A 2D slab of 4H-lead iodide (layer number N = 1) was studied in PBEsol+D3(BJ), where its electron affinity equals 3.62 eV.

Within LDA, the (11-20) surface of PdTeSe [P3m1] (3.9 Å film) is found to have an electron affinity of 4.24 eV.

The (110) face of cubic boron arsenide [F4̄3m] (10.1 Å thick) was studied in PBEsol+D3, where its electron affinity equals 4.66 eV.

The (112̄0) face of Be₃HgS₂Se₂ [R3m] (3.6 Å thick) was studied in PBEsol, where its electron affinity equals 3.59 eV.

Within rVV10, a sheet of 3R-MoSe2 [R3m] (1 layer) is found to have an electron affinity of 4.06 eV.

The (112̄0) face of Pb₂SSe [R3̄m] (4.3 Å thick) was studied in PBE, where its electron affinity equals 3.16 eV.

Within WC, the (112̄0) face of Zn₂SeTe [P3m1] (8.2 Å thick) is found to have an electron affinity of 3.47 eV.

Within HSE06@PBE, the (10-10) surface of MgZnO2 [R-3m] (3.5 Å film) is found to have an electron affinity of 3.87 eV.

A 2D slab of WSeTe [P6₃mc] (layer number N = 1) was studied in r2SCAN+rVV10 (remark: doubtful), where its electron affinity equals 3.36 eV.

The (112̄0) face of silver antimony telluride [R3̄m] (4.3 Å thick) was studied in PBEsol, where its electron affinity equals 3.63 eV.

The (100) surface of Mg5Se2Te3 [C2/m] (13.7 Å film) was studied in PBE0@PBE, where its electron affinity equals 3.41 eV.

Within HSE06@PBE, the (112̄0) face of AlInN₂ [R3m] (8.2 Å thick) is found to have an electron affinity of 4.09 eV.

Within HSE06@PBE, the (111) face of cubic strontium fluoride [Fm3̄m] (13.5 Å thick) is found to have an electron affinity of 1.14 eV.

The (100) face of scandium tantalate [Cmmm] (10.0 Å thick) was studied in PBEsol, where its electron affinity equals 6.07 eV.

Within HSE06@PBE, the (010) face of Be₂CdZnTe₃Se [Cm] (8.2 Å thick) is found to have an electron affinity of 3.02 eV.

A sheet of BiSbSe3 [R3m] (1 layer) was studied in PBE+D3(BJ) (remark: doubtful), where its electron affinity equals 4.95 eV.

Within r2SCAN+D3(BJ), a 2D slab of WMoS₄ [Cm] (2-layer) (remark: doubtful) is found to have an electron affinity of 4.17 eV.

Within PBE, the (101̄0) face of PbZnSSe [P6₃mc] (3.4 Å thick) is found to have an electron affinity of 3.82 eV.

Within r2SCAN+D4, a 2D slab of In₃GaTe₂Se₂ [Cm] (2-layer) (remark: doubtful) is found to have an electron affinity of 4.34 eV.

A 2D slab of Sb₄Se₅S [Pmn2₁] (layer number N = 1) was studied in PBE+D3(BJ) (remark: doubtful), where its electron affinity equals 4.27 eV.

The (101) face of bismuth oxytelluride [I4/mmm] (7.7 Å thick) was studied in PBE, where its electron affinity equals 3.26 eV.

Within PBE+D3(BJ), a sheet of TlGaSSe [P3m1] (1 layer) (remark: doubtful) is found to have an electron affinity of 4.64 eV.

Within PBEsol, the (112̄0) face of Cd₂STe [P3m1] (8.6 Å thick) is found to have an electron affinity of 3.98 eV.

The (100) face of Mg₃H₂Cl₄ [I4/mmm] (7.3 Å thick) was studied in HSE06@PBE, where its electron affinity equals 2.59 eV.